Simulation summary

Compound & Space group & Method & Remark & Result \\
\hline
YBiO$_{3}$ & R3c & r²SCAN & signs depend on the cell's orientation & ions' part of the Pockels coefficient (r33) -11.6 pm/V; ions' part of the Pockels coefficient (r13) -10.4 pm/V; ions' part of the Pockels coefficient (r51) -9.41 pm/V; ions' part of the Pockels coefficient (r22) -5.58 pm/V \\
AlN & R3m & r²SCAN & signs depend on the cell's orientation & ions' part of the Pockels coefficient (r33) -1.21 pm/V; ions' part of the Pockels coefficient (r13) 0.58 pm/V; ions' part of the Pockels coefficient (r51) 0.50 pm/V; ions' part of the Pockels coefficient (r22) -0.14 pm/V \\
Nb$_{2}$FePdSn$_{2}$ & I-42d & r²SCAN & signs depend on the cell's orientation & ions' part of the Pockels coefficient (r63) 1.49 pm/V; ions' part of the Pockels coefficient (r41) 0.95 pm/V \\
ZnGaAlTe$_{4}$ & I-4 & r²SCAN and r²SCAN+rVV10 & signs depend on the cell's orientation & ions' part of the Pockels coefficient (r41) -0.26 pm/V; ions' part of the Pockels coefficient (r63) -0.06 pm/V; ions' part of the Pockels coefficient (r51) 0.27 pm/V; ions' part of the Pockels coefficient (r13) 0.12 pm/V \\
Ba$_{5}$Bi$_{2}$O$_{10}$ & Cc & r²SCAN & signs depend on the cell's orientation & ions' part of the Pockels coefficient (r42) 1.50 pm/V; ions' part of the Pockels coefficient (r51) -1.36 pm/V; ions' part of the Pockels coefficient (r53) 1.91 pm/V; ions' part of the Pockels coefficient (r31) 1.89 pm/V; ions' part of the Pockels coefficient (r11) -0.65 pm/V; ions' part of the Pockels coefficient (r62) -1.81 pm/V \\
Cu$_{2}$CdSiS$_{4}$ & Pmn2$_{1}$ & r²SCAN & signs depend on the cell's orientation & ions' part of the Pockels coefficient (r33) -0.89 pm/V; ions' part of the Pockels coefficient (r51) 0.69 pm/V; ions' part of the Pockels coefficient (r23) 0.67 pm/V; ions' part of the Pockels coefficient (r42) 0.54 pm/V; ions' part of the Pockels coefficient (r13) 0.30 pm/V \\
ordered MgTe$_{0.8}$Se$_{0.2}$ & P3m1 & r²SCAN and r²SCAN+rVV10 & signs depend on the cell's orientation & ions' part of the Pockels coefficient (r13) 0.21 pm/V; ions' part of the Pockels coefficient (r51) 0.27 pm/V; ions' part of the Pockels coefficient (r33) -1.38 pm/V; ions' part of the Pockels coefficient (r22) 0.02 pm/V \\
RbAs & P2$_{1}$2$_{1}$2$_{1}$ & r²SCAN and r²SCAN+rVV10 & signs depend on the cell's orientation & ions' part of the Pockels coefficient (r41) 0.39 pm/V; ions' part of the Pockels coefficient (r52) 0.61 pm/V; ions' part of the Pockels coefficient (r63) -0.20 pm/V \\